DFT results

[rev-vdW-DF2] formation of Mo(NH2)Cl* and H* from Mo(NH3)Cl* on the Mo/N-terminated β-Mo2N(001) slab: N-H distance in the transition state (breaking bond) = 1.33 Å, magnitude of the transition state's imaginary frequency (rigid slab) = 1118 cm-1, net Bader charge on the adsorbate in the transition state = -0.39 e, zero-point correction to the forward barrier = -0.16 eV
[rev-vdW-DF2] conversion of adsorbed Ti(NH3)F4 to adsorbed Ti(NH2)(HF)F3 on the N/Ti-terminated TiN(100) surface: N-H distance in the transition state (breaking bond) = 2.75 Å, F-H distance in the transition state (forming bond) = 0.94 Å, magnitude of the transition state's imaginary frequency (rigid slab) = 214 cm-1, net Bader charge on the adsorbate in the transition state = -0.77 e, zero-point correction to the forward barrier = -0.08 eV
[rev-vdW-DF2] NH2NH* → NH2N* + H* on Ir(111): N-H distance in the transition state (breaking bond) = 1.46 Å, magnitude of the transition state's imaginary frequency (rigid slab) = 1175 cm-1, net Bader charge on the adsorbate in the transition state = -0.18 e, zero-point correction to the forward barrier = -0.19 eV
[rev-vdW-DF2] the reaction Ta(NH2)Cl2* → Ta(NH)Cl2* + H* on N-terminated ε-TaN(10-11): N-H distance in the transition state (breaking bond) = 1.33 Å, magnitude of the transition state's imaginary frequency (rigid slab) = 1177 cm-1, net Bader charge on the adsorbate in the transition state = -0.34 e, zero-point correction to the forward barrier = -0.20 eV
[rev-vdW-DF2] the reaction NHNH* → NHN* + H* on Ru(10-15): N-H distance in the transition state (breaking bond) = 1.45 Å, magnitude of the transition state's imaginary frequency (rigid slab) = 1240 cm-1, net Bader charge on the adsorbate in the transition state = -0.78 e, zero-point correction to the forward barrier = -0.22 eV
[rev-vdW-DF2] elementary step N2H4* + Br* → NH2NH* + HBr* on Mo(321) (remark: a lower path, on which other bonds change too, may exist): N-H distance in the transition state (breaking bond) = 2.51 Å, H-Br distance in the transition state (forming bond) = 1.51 Å, magnitude of the transition state's imaginary frequency (rigid slab) = 128 cm-1, net Bader charge on the adsorbate in the transition state = -0.57 e, zero-point correction to the forward barrier = -0.19 eV
[rev-vdW-DF2] N2H4* → NH2NH* + H* on Cu(111): N-H distance in the transition state (breaking bond) = 1.67 Å, magnitude of the transition state's imaginary frequency (rigid slab) = 867 cm-1, net Bader charge on the adsorbate in the transition state = -0.31 e, zero-point correction to the forward barrier = -0.23 eV
[rev-vdW-DF2] surface reaction NH2(a) → NH(a) + H(a) on Rh(111) at a pre-existing NH coverage of 7.9 nm⁻², supercell area of 1.01 nm² (remark: the barrier may be too high, as the path starts above the reactants' lowest state): N-H distance in the transition state (breaking bond) = 1.42 Å, magnitude of the transition state's imaginary frequency (rigid slab) = 1079 cm-1, net Bader charge on the adsorbate in the transition state = -0.42 e, zero-point correction to the forward barrier = -0.17 eV